Q: What does RPBE on r2SCAN geometries give for dissolved Mg in Hf (No. 194) (remark: the same calculation in r2SCAN missed its lab check on differences between solutes)?
A: The activation energy for vacancy-mediated diffusion at equilibrium, referenced to the most stable site is 3.16 eV.

Task: estimate the HSE06 hybrid DFT result for C on the B site complexed with interstitial H in BN (No. 216) (charge -1, spin 1/2, about Cs symmetry, nucleus: B with 4 N at 1.54 to 1.57 Å, 2.43 Å from the atom with the most spin, mean of 2 alike) (remark: this charge is never the stable one; in a test radical the isotropic part was over 25% off the all-electron value).
Answer: isotropic hyperfine parameter a for ¹¹B 17.1 MHz and A_dip(¹¹B) (A∥ = A_iso + 2A_dip) 1.95 MHz

Q: What does HSE06 ΔSCF on r2SCAN geometries give for Hf on Si's site next to interstitial K in α-quartz SiO2 (P3221) (charge +1, atom: O with 1 Si at 1.62 Å, 1 Hf at 1.97 Å and 1 K at 2.58 Å, 2.0 Å from the defect) (remark: such values missed their lab check)?
A: The O 1s core-level shift relative to the perfect crystal is 0.10 eV.

Q: What does PBEsol on r2SCAN geometries give for vacancy-mediated Pd diffusion in Re (No. 194) (substitutional on the Re site, paired with V_Re) (remark: not checked against measurements)?
A: The in-plane migration barrier, (001) plane is 1.96 eV, the Em (3D), upper bound is 2.01 eV, the energy of the highest solute–vacancy exchange transition state above the lowest-energy solute–vacancy pair is 1.96 eV and the binding energy of the solute–vacancy pair (positive values mean binding) is 0.11 eV.

Q: What does ωB97M-V//ωB97X-D3(BJ) give for gaseous LaCl2(py) (name: dichloro(pyridine)lanthanum) (remark: not checked against measurements)?
A: The adiabatic ionization energy (AIE) including structural rearrangement of the cation is 5.38 eV.

Task: estimate the optB86b-vdW result for ZrSSe/ZrS2 heterobilayer (top/bottom) in AbC/BaC stacking, upper layer Se-Zr-S bottom to top (stacking listed bottom to top, anions in uppercase, layers strained to a common in-plane lattice constant) (remark: not checked against measurements).
Answer: potential step (top vacuum minus bottom vacuum) -52.7 mV, ω_shear (rigid layers) 15.5 cm-1 and ω_LBM (rigid layers) 36.6 cm-1

Task: estimate the r2SCAN+rVV10//rev-vdW-DF2 result for the reaction Ir(C2H4)2(acac)* → Ir(C2H4)(acac)* + C2H4* on Ir(211) precovered with 5.5 H per nm² (1.82 nm² cell, acac: acetylacetonate) (remark: the same calculation in rev-vdW-DF2 missed its lab check on clean surfaces' barriers; DFT didn't follow the whole path).
Answer: transition-state energy relative to the adsorbed reactant 0.15 eV and TS energy vs. gas-phase reactant -2.47 eV

Q: What does LAK on r2SCAN geometries give for an In atom (bonded to 5 O; 3.90 Å from the defect) at an O vacancy (charge +2; the missing O was bonded to 2 In and 1 Zn; nearest metals Zn at 2.1 Å, In at 2.5 Å, In at 2.5 Å, Zn at 2.6 Å and In at 3.4 Å) in amorphous In-Zn oxide (In:Zn = 5:1) (remark: such values missed their lab check, which had only other elements; a learned potential made the glass)?
A: The indium-115 quadrupolar coupling C_Q is 243 MHz.